Simulation summary

Compound	System	Method	Remark	Shortest nonbonded distance from adsorbate O to surface Si [Å]	Largest change in Mo-C bond length on adsorption [Å]
Mo(CO)6 adsorbed on amorphous SiO2 with 4.1 F per nm²	coverage 0.69 per nm², intact	r²SCAN+rVV10	one small patch, and a learned potential made the glass; the surface is metastable, as it has a lower form	3.18	-0.011